Calculated properties

gas-phase ion-pair formation e⁻ + ZnEtF → ZnEt⁺ + F⁻ + e⁻
functional: ωB97M-V//ωB97X-D3(BJ)
remark: not checked against measurements
thermochemical threshold energy at 0 K: 9.12 eV

Be(11-20) surface (#194), 15.8 Å thick slab, relaxed (1×1) surface, cleaved between atomic layers 1.13 Å apart
functional: r2SCAN meta-GGA
work function: 3.92 eV
experimental value: Be (hcp, P63/mmc): work function = 4.98 eV

diffusion of the Si vacancy along the (011) twin boundary in C54 TiSi2, cell setting with a < b < c
functional: RPBE
remark: not checked against measurements
migration barrier (along [100]): 0.59 eV
migration barrier (along [01-1]): 0.66 eV
migration barrier in the easiest direction minus the bulk's: 0.19 eV
migration barrier in the easiest direction minus the bulk's, plus the segregation energy: -0.17 eV

the reaction BF2* → BF* + F* on Mo(111)
functional: r2SCAN+rVV10//rev-vdW-DF2
remark: the same calculation in rev-vdW-DF2 missed its lab check
activation barrier from the adsorbed reactant: 0.46 eV

Co native oxide surface model: wurtzite CoO(0001), 5.7 OH/nm², all bridging, inhibitor layer of butylphosphonic acid (bound by BuPO3H2 → PC4H10O3* + H*), surface cell area 1.40 nm²
functional: optB88-vdW//r2SCAN+rVV10
remark: r2SCAN+rVV10 missed its lab check on layers' densities and losses; some protons have moved; this method nearly closes the oxide's gap
reaction energy per added molecule (from 0 to 0.7 per nm²): -3.01 eV
reaction energy per added molecule (from 0.7 to 1.4 per nm²): -3.69 eV
reaction energy per added molecule (from 1.4 to 2.1 per nm²): -3.34 eV
reaction energy per added molecule (from 2.1 to 2.8 per nm²): -2.13 eV
reaction energy per added molecule (from 2.8 to 3.6 per nm²): -1.46 eV

benzene adsorbed on α-cristobalite SiO2(101) with 4.9 single silanols per nm², coverage 0.61 per nm², intact
functional: r2SCAN+rVV10
shortest nonbonded distance from adsorbate C to surface H: 2.32 Å

the Σ43 (335)[1-10] symmetric tilt grain boundary in rock-salt MgO
functional: HSE06 hybrid DFT
remark: from thin grains and few k-points, so it can be tenths of an eV off; the two grains' band edges are offset, which narrows the gap
calculated band gap: 5.01 eV
highest occupied level relative to the bulk valence band maximum: 0.16 eV
lowest empty level relative to the bulk conduction band minimum: -0.99 eV

amorphous indium gallium zinc oxide with an atomic ratio of In:Ga:Zn = 2:1:1, O atom (bonded to 2 In and 1 Ga; 3.85 Å from the defect) at an O vacancy (charge 0; the missing O was bonded to 1 Ga and 2 Zn; nearest metals Ga at 1.6 Å, Zn at 1.6 Å, Zn at 2.8 Å, Zn at 3.0 Å and Zn at 3.3 Å)
functional: r2SCAN meta-GGA
remark: such values missed their lab check; a learned potential made the glass
quadrupole coupling C_Q of ¹⁷O: 5.06 MHz
field-gradient asymmetry η: 0.76

gaseous disilazane, N atom (bonded to H and 2 Si), isolated molecule
functional: HSE06 ΔSCF on r2SCAN+rVV10 geometries
core-level N 1s binding energy (from the vacuum level, calibrated to one measured line): 404.32 eV
core-level N 1s binding-energy shift (relative to N bonded to 3 H in gaseous NH3): -1.20 eV

H-covered In0.5Ga0.5P(001)-2×2, band of the antisymmetric P-H stretch of PH2 bonded to P (one mode per cell) at the reacting site after the step PH3(g) + H* → PH2* + H2(g) (at a surface P atom; with one H on each dimer), 1.3 nm² cell
functional: DFT (PBEsol)
remark: the product may have lower forms
harmonic wavenumber: 2309 cm-1

rutile TiO2 with 1 Ba for Ti and 1 O vacancy in 16 formula units, lowest arrangement found, stress-free, space group P1, the ideal rutile cell's axes a ≤ b
functional: DFT (PBEsol)
remark: the same calculation in PBEsol on the r2SCAN+rVV10 structure missed its lab check; the rutile cell is partly reconstructed; the rutile cell can't hold a distortion that may lower it
optical permittivity along a: 6.25
optical permittivity along b: 6.37
optical permittivity along c: 7.19

gas-phase reaction SiMe(OH)3 → SiMe(OH)2 + OH
functional: PBE0-D3(BJ)
Si-O distance to the leaving ligand in the reactant: 1.648 Å
total Wiberg-Mayer bond order to the leaving ligand: 0.77
relaxed force constant of the bond that breaks: 455 N/m
Bader charge on the leaving ligand in the reactant: -0.83 e
electronic dissociation energy to unrelaxed fragments: 557 kJ/mol

w-AlN:Lu with Lu at 33.3% of cation sites, uniform switching path through layered-hexagonal, (0001) film, ε_biax = +2%, one quasirandom Al32Lu16N48 cell
functional: HSE06 on r2SCAN+rVV10 geometries
calculated band gap (at the transition state): 2.53 eV

WC (#187), W lattice sites left vacant at random, 24% of W sites, equivalent to 11.8 per 100 total lattice sites
functional: DFT (PBEsol)
remark: some light atoms bonded to each other; not fully relaxed
typical distance from W to the nearest W: 2.79 Å
typical distance from W to the nearest C: 2.08 Å
typical distance from C to the nearest C: 2.64 Å

decomposition of the NO adsorbate to N and O adatoms on aluminum-terminated theta-CuAl2(001)
functional: harmonic transition-state theory on optB88-vdW//rev-vdW-DF2
remark: the same calculation in rev-vdW-DF2 missed its lab check on barriers; the saddle has no imaginary mode on a rigid slab; the surface itself rearranges
log10 of the forward rate constant in s⁻¹ (200 °C): 12.3
log10 of the forward rate constant in s⁻¹ (300 °C): 12.4
log10 of the forward rate constant in s⁻¹ (400 °C): 12.5
log10 of the backward rate constant in s⁻¹ (300 °C, per site at unit coverages): -20.2

scission of surface-bound RuH(PF3)2 into surface-bound RuH(PF3) and PF3 on Ru(0001)
functional: r2SCAN+rVV10//rev-vdW-DF2
remark: this method puts whole depositions too far uphill; a bond is so stretched that an adsorbate may be little more than its pieces; a ligand is bound by another atom than usual
reaction energy (each species adsorbed separately): -0.58 eV

pre-reaction complex of the gas-phase protolysis RhCl3 + HI → RhCl2I + HCl, S = 0
functional: ωB97X-D3(BJ)
total Hirshfeld charge on the first reactant's atoms: -0.25 e

loss of OH from NbO2(OH) to give NbO2 in the gas phase
functional: PBE0-D3(BJ)//ωB97X-D3(BJ)
remark: not checked against measurements
bond dissociation energy at 0 K: 4.81 eV

isolated system of one neutral sodium atom and one neutral tungsten atom, lowest-energy state found, classical scattering from the repulsive branch, as a function of c.m. collision energy
functional: scalar-relativistic MP2
remark: not checked against measurements; less sure, as one determinant describes the pair poorly
momentum-transfer cross section (at 100 eV): 3.62 Å²
momentum-transfer cross section (at 300 eV): 2.10 Å²
momentum-transfer cross section (at 1000 eV): 1.09 Å²
momentum-transfer cross section (at 3000 eV): 0.546 Å²

OSG (SiCOH) with a Si-CH2-Si to Si-O-Si ratio of 1:3 (Si32C16O48H32 cell), reaction Si-O + H2 → Si-H + H-O of one molecule with one Si-O bond, scission of one 1.63 Å bond chosen for its low-lying transition state, with 3 O and 1 C around the attacked silicon and 2 Si subtending 138° at the leaving oxygen
functional: PBE0-D3(BJ) on r2SCAN+rVV10 geometries
remark: the same calculation in r2SCAN+rVV10 missed its lab check on reaction energies; the glass is a bond-switching model
reaction energy (from the free gas and the empty glass, negative if favourable): 0.96 eV

α-Si3N4, substitutional B impurity at the N site, site 2a, first coordination shell 3 × Si, average site–Si distance 1.73 Å
functional: DD-RSH-CAM
transition level above valence band (+1/0): 1.16 eV
transition level below conduction band (+1/0): 6.09 eV
transition level above valence band (0/-1): 4.67 eV
transition level below conduction band (0/-1): 2.58 eV
transition level above valence band (-1/-2): 5.60 eV
transition level below conduction band (-1/-2): 1.65 eV

CoSi2 (#225), unsupported 2.45-nm-thick nanosheet with (111) faces, made, 24 atomic planes, both surfaces ending in Si 0.77 Å above the adjacent Co plane as cut
functional: r2SCAN meta-GGA
remark: not checked against measurements
excess energy over the bulk crystal (0 K): 0.108 eV/atom
excess energy per nominal surface area (0 K): 1.70 J/m²

the gas-phase reaction Pt(CO)3(CNMe) → Pt(CO)2(CNMe) + CO, CNMe: methyl isocyanide
functional: a collision-limit estimate on PBE0-D3(BJ)
remark: not checked against measurements
log10 of an upper bound on the high-pressure rate constant in s⁻¹ (200 °C): 11.7
log10 of an upper bound on the high-pressure rate constant in s⁻¹ (300 °C): 12.8

amorphous InGaZnO4 of low density (5.53 g/cm³), O atom (bonded to 2 Ga and 1 Zn; 2.35 Å from the defect) at an O vacancy holding one H (charge -1; as H on metal; the missing O was bonded to 1 In and 2 Ga; nearest metals Ga at 1.6 Å, In at 2.1 Å, Ga at 2.5 Å, Zn at 3.4 Å and In at 3.5 Å)
functional: r2SCAN meta-GGA
remark: not checked against measurements; a learned potential made the glass; metals trap two of the electrons, and in HSE06 such forms are almost never as stable as charge +1; includes a lasting rearrangement of the glass; without the cell's charged background, about 0.2 eV higher per unit of positive charge; with the core hole its sign may differ
initial-state O 1s binding-energy shift (relative to its element's mean in the defect-free film): -0.19 eV
initial-state O 1s binding-energy shift (relative to the same atom without the defect): -0.33 eV